Computed values

AuPtTi6 (space group Pm-3, No. 200), neutral Ti vacancy, 32-atom cell | DFT-PBEsol | electronic density of states near the Fermi level (within about 0.4 eV) 1.193 states/eV per atom
Au3In2Bi (space group Cmcm), (010) surface, 3.8 Å film | DFT-PBEsol | surface energy per unit area 0.63 J/m²
AgInZr2 (space group P4/mmm, No. 123), Cu substituting for Ag, 1 in 8 | r2SCAN+SOC (remark: doubtful: it includes the strain energy of another functional's geometry) | substitutional energy 0.06 eV
HfS3SeTa, Nb substituting for Ta in a sheet, 1 in 6 | DFT (r2SCAN) (remark: doubtful) | WF 5.17 eV
Hf3VS8 (space group P2/m), neutral Hf vacancy (site 3 of 3), 24-atom cell | PBEsol+DMFT | largest paramagnetic-state d-shell local moment at long times 0.257 μ_B | largest instantaneous d-shell moment m_inst 1.734 μ_B
BaPt4Si4 (space group I4/m) | hybrid DFT (HSE06) | electronic density of states near the Fermi level (within about 0.4 eV) 0.193 states/eV per atom
N7Nb3Ti4 (space group C2/m, No. 12), neutral Ti vacancy (site 2 of 2), 42-atom cell, from the pure elements | MACE-MPA-0 (machine-learned potential) | defect formation energy 2.93 eV
Pd11V(010) surface (space group Cmmm, No. 65), 11.6 Å film | DFT (r2SCAN) | electronic density of states near the Fermi level (within about 0.2 eV) 1.228 states/eV per atom
Zr2TiAl3 (space group P63/mmc) | DFT (r2SCAN) | formation energy per atom -0.48 eV per atom
Mo6NiRh (space group Pm-3, No. 200) | optB88-vdW | electronic density of states near the Fermi level (within about 0.4 eV) 1.179 states/eV per atom
Sn2GeSi (space group P63mc), Bi substituting for Sn (next to 1 Ge and 3 Sn), 1 in 16 | DFT (r2SCAN) | lattice parameter a 4.268 Å | cell parameter along the c axis 14.31 Å | average distance from the dopant site to its 4 nearest neighbors 2.834 Å | volume change per atom 0.855 %
Cu3Ga2Y (space group P6/mmm, No. 191), Sn substituting for Ga, 1 in 12 | DFT (r2SCAN) | electronic density of states near the Fermi level (within about 0.4 eV) 0.420 states/eV per atom
N2NbZr (space group P6_3mc, No. 186) | PET-OMAD-S (machine-learned potential) | formation energy per atom -1.49 eV per atom
BaNi3Ga2 (space group P-1) | DFT (r2SCAN) | lattice parameter a 4.217 Å | lattice constant b 7.611 Å | cell parameter along the c axis 7.921 Å | density ρ 6.752 g/cm3 | average nearest-neighbour interatomic distance 2.495 Å | separation of the closest pair of atoms 2.341 Å
AsIn6NP4 (space group R3, No. 146) | hybrid DFT (HSE06) | mh* (harmonic average over directions) 0.159 m0
ClF2GeK (space group P2_1/m, No. 11), neutral native K interstitial, 40-atom cell, from the pure elements | DFT-PBEsol | defect formation energy 0.00 eV